Calculated properties

## perovskite SrHfO3, (110) film at +2% biaxial strain, space group Pnma, pseudocubic axes a ≤ b, single domain at 0 K and fixed strain
r2SCAN+rVV10 with PBEsol's Born charges and ε∞ results
remark: not checked against measurements
out-of-plane ε_r between E = −1 and +1 MV/cm: 26.7
out-of-plane polarization change ΔP_⊥ under an applied field of 1 MV/cm: 2.27 μC/cm2
dielectric energy storage density under a field of 1 MV/cm perpendicular to the film: 1.14 J/cm³

## perovskite SrZrO₃ with 4 Sr replaced by Ba in a supercell of 8 formula units, one quasi-random cell, stress-free, space group Pmm2, pseudocubic axes a ≤ b ≤ c, single domain at 0 K and fixed strain
LDA results
remark: not checked against measurements; its symmetry isn't settled
large-signal permittivity along a over ±1 MV/cm: 61.8
induced polarization P_ind (1 MV/cm, E ∥ a): 5.38 μC/cm2
stored energy density ∫E dP from 0 to 1 MV/cm along a: 2.43 J/cm³

## cell of 16 MgO formula units in the NaCl structure with 2 Be substituting for Mg, one quasi-random cell, (111) film at +2% biaxial strain, space group P1, pseudocubic axes a ≤ b ≤ c, single domain at 0 K and fixed strain
PBEsol results
remark: not checked against measurements; r2SCAN+rVV10 misses the rise in permittivity seen in real (Be,Mg)O films
out-of-plane ε_r between E = −1 and +1 MV/cm: 10.8
out-of-plane polarization change ΔP_⊥ under an applied field of 1 MV/cm: 0.87 μC/cm2
dielectric energy storage density under a field of 1 MV/cm perpendicular to the film: 0.43 J/cm³

## Ruddlesden-Popper Ca3Ti2O7, (001) film at +2% biaxial strain, space group Cmc21, the ideal Ruddlesden-Popper cell's axes a ≤ b, single domain at 0 K and fixed strain
LDA results
remark: the same calculation in r2SCAN+rVV10 missed its lab check; the cell is polar, so this may be a frozen ferroelectric's response
out-of-plane ε_r between E = −1 and +1 MV/cm: 22.0
out-of-plane polarization change ΔP_⊥ under an applied field of 1 MV/cm: 1.86 μC/cm2
dielectric energy storage density under a field of 1 MV/cm perpendicular to the film: 0.92 J/cm³

## anatase TiO2, (112) film at +3% biaxial strain, space group C2/c, the ideal anatase cell's axes a ≤ b, single domain at 0 K and fixed strain
r2SCAN+rVV10 with PBEsol's Born charges and ε∞ results
remark: this method missed its lab check
out-of-plane ε_r between E = −1 and +1 MV/cm: 48.7
out-of-plane polarization change ΔP_⊥ under an applied field of 1 MV/cm: 4.23 μC/cm2
dielectric energy storage density under a field of 1 MV/cm perpendicular to the film: 2.11 J/cm³

## anatase cell of 8 TiO₂ units with 1 of its titanium atoms replaced by hafnium, (101) epilayer, in-plane biaxial strain 0%, space group P-42m, anatase prototype axes, monodomain, strain clamped, T = 0 K
LDA results
remark: the same calculation in r2SCAN+rVV10 missed its lab check
out-of-plane ε_r between E = −1 and +1 MV/cm: 54.7
electric-field-induced polarisation at 1 MV/cm along the stiffer of the two film-normal directions: 4.69 μC/cm2
stored energy density at an out-of-plane field of 1 MV/cm in the stiffer direction: 2.31 J/cm³

## rutile TiO2, (001) film clamped to the lattice of IrO2, space group P42/mnm, the ideal rutile cell's axes a ≤ b, single domain at 0 K and fixed strain
r2SCAN+rVV10 with PBEsol's Born charges and ε∞ results
remark: this method missed its lab check; undoped rutile TiO2 comes out much too soft
out-of-plane ε_r between E = −1 and +1 MV/cm: 227
out-of-plane polarization change ΔP_⊥ under an applied field of 1 MV/cm: 20.00 μC/cm2
dielectric energy storage density under a field of 1 MV/cm perpendicular to the film: 9.57 J/cm³

## 8-formula-unit anatase TiO₂ cell containing 1 Sb_Ti and 1 N_O, energetically preferred among the configurations studied, no residual stress, space group No. 8 (Cm), a ≤ b (ideal anatase host axes), monodomain at 0 K with strain held fixed
LDA results
remark: the same calculation in r2SCAN+rVV10 missed its lab check
large-signal permittivity along a over ±1 MV/cm: 43.5
induced polarization P_ind (1 MV/cm, E ∥ a): 3.77 μC/cm2
stored energy density ∫E dP from 0 to 1 MV/cm along a: 1.87 J/cm³

## TiO₂ in the rutile structure with Te occupying 4 of the Ti sites in 8 formula units, one quasi-random cell, stress-free, space group P1, the ideal rutile cell's axes a ≤ b, single domain at 0 K and fixed strain
LDA results
remark: the same calculation in r2SCAN+rVV10 missed its lab check; functionals give different forms of the rutile cell; the cell is polar, so this may be a frozen ferroelectric's response; undoped rutile TiO2 comes out much too soft
ΔD/(ε_0 ΔE) along c between E = ±1 MV/cm: 61.6
field-induced polarization at 1 MV/cm along c (stiffer field polarity): 5.08 μC/cm2
stored energy per unit volume at 1 MV/cm applied along c in the stiffer sense: 2.49 J/cm³
field-induced polarization at 1 MV/cm along c (softer field polarity): 5.65 μC/cm2
energy stored per unit volume at 1 MV/cm with the field along c in the more easily polarised sense: 2.89 J/cm³

## a (001) superlattice of rutile TiO2 and SiO2, 7 and 1 cation planes in turn, stress-free, space group C2/m, the ideal rutile cell's axes a ≤ b, single domain at 0 K and fixed strain
LDA results
remark: the same calculation in r2SCAN+rVV10 missed its lab check; undoped rutile TiO2 comes out much too soft
mean out-of-plane relative permittivity over a field sweep of ±1 MV cm⁻¹: 128
change in cross-plane polarization from 0 to 1 MV/cm: 11.27 μC/cm2
dielectric energy density under a field of 1 MV/cm applied normal to the layers: 5.51 J/cm³

## Ruddlesden-Popper phase Sr₃Hf₂O₇, stress-free, space group Cmc21, the ideal Ruddlesden-Popper cell's axes a ≤ b, single domain at 0 K and fixed strain
LDA results
remark: not checked against measurements
effective dielectric constant along the b axis over a ±1 MV/cm field range: 26.3
induced polarization along b at 1 MV/cm (stiffer sense): 2.22 μC/cm2
stored energy density U under an electric field of 1 MV/cm in the less polarizable sense along b: 1.11 J/cm³
induced polarization ΔP at E = 1 MV/cm in the more polarizable sense of b: 2.26 μC/cm2
b-axis energy storage density (ESD) at 1 MV/cm in the softer sense: 1.13 J/cm³

## Ruddlesden-Popper phase Sr₄Ti₃O₁₀, stress-free, space group Cmce, the ideal Ruddlesden-Popper cell's axes a ≤ b, single domain at 0 K and fixed strain
LDA results
remark: the same calculation in r2SCAN+rVV10 missed its lab check; the soft mode is very sensitive to the pseudopotentials
effective dielectric constant along the b axis over a ±1 MV/cm field range: 135
ΔP_b from 0 to 1 MV/cm (E ∥ b): 11.89 μC/cm2
energy-storage density W at E = 1 MV/cm (E ∥ b): 5.03 J/cm³